Simulation summary

When the gas-phase dissociative ionization e⁻ + GeMe3(OtBu) → GeMe2(OtBu)⁺ + CH3 + 2 e⁻ is calculated with PBE0-D3(BJ)//ωB97X-D3(BJ) (remark: not checked against measurements), the thermochemical threshold energy at 0 K is 9.38 eV.
We ran PBE0-D3(BJ)//ωB97X-D3(BJ) on the gas-phase dissociative ionization e⁻ + SnH2Br → SnHBr + H⁺ + 2 e⁻ (remark: not checked against measurements) and found that its thermochemical threshold energy at 0 K is 15.22 eV.
We ran ωB97M-V//ωB97X-D3(BJ) on the C2H4⁺ + Ir⁻ ion-pair channel in gas-phase electron–Ir(C2H4) collisions (remark: not checked against measurements) and found that its thermochemical threshold energy at 0 K is 10.74 eV.
When the gas-phase dissociative electron attachment e⁻ + BH2(OtBu) → BH(OtBu)⁻ + H is calculated with CCSD(T)//ωB97X-D3(BJ) (remark: not checked against measurements), the thermochemical threshold energy at 0 K is 4.30 eV.
We ran PBE0-D3(BJ)//ωB97X-D3(BJ) on the gas-phase dissociative ionization e⁻ + HfO(OH) → HfO + OH⁺ + 2 e⁻ (remark: not checked against measurements) and found that its thermochemical threshold energy at 0 K is 17.75 eV.
When the gas-phase dissociative electron attachment e⁻ + GaCl(NEt2) → Ga(NEt2) + Cl⁻ is calculated with B2GP-PLYP-D3(BJ)//ωB97X-D3(BJ) (remark: not checked against measurements), the thermochemical threshold energy at 0 K is -1.04 eV.
We ran ωB97M-V//ωB97X-D3(BJ) on the gas-phase dissociative ionization e⁻ + Hf(NMe2)3(OiPr) → Hf(NMe2)3 + OiPr⁺ (rearranged) + 2 e⁻ (remark: not checked against measurements) and found that its thermochemical threshold energy at 0 K is 10.98 eV.
When the gas-phase dissociative ionization e⁻ + Te(SiMe3)F → Te(SiMe3)⁺ + F + 2 e⁻ is calculated with PBE0-D3(BJ)//ωB97X-D3(BJ) (remark: not checked against measurements), the thermochemical threshold energy at 0 K is 11.20 eV.
We ran CCSD(T)//ωB97X-D3(BJ) on the gas-phase dissociative ionization e⁻ + MgMe(NH2) → Mg(NH2)⁺ + CH3 + 2 e⁻ (remark: not checked against measurements) and found that its thermochemical threshold energy at 0 K is 9.83 eV.
We ran ωB97M-V//ωB97X-D3(BJ) on the CF3CHFCF2 + F⁻ channel of DEA to gaseous CF3CHFCF3 (parent molecule: 1,1,1,2,3,3,3-heptafluoropropane) (remark: not checked against measurements) and found that its thermochemical threshold energy at 0 K is 1.99 eV.
When the gas-phase dissociative electron attachment e⁻ + BH(NEtMe) → BH⁻ + NEtMe is calculated with r²SCAN-D4//ωB97X-D3(BJ) (remark: not checked against measurements), the thermochemical threshold energy at 0 K is 4.38 eV.
We ran r²SCAN-D4//ωB97X-D3(BJ) on the gas-phase ion-pair formation e⁻ + HfCpH2 → HfCpH⁺ + H⁻ + e⁻ (remark: not checked against measurements) and found that its thermochemical threshold energy at 0 K is 8.60 eV.